[La(NH2OH)(H2O)7]3+ cation in aqueous media, dodecahedral, singlet, ligand bound by 1 O on N, protonated at amine N; ligand, in any protonation state: hydroxylamine / ωB97M-V/SMD//B3LYP-D4 with no outer waters / Wiberg bond order from La to the ligand's O on N: 0.45 / lowest La–OH2 Wiberg bond index: 0.23 / highest Wiberg bond index (WBI) between La and a coordinated water molecule: 0.26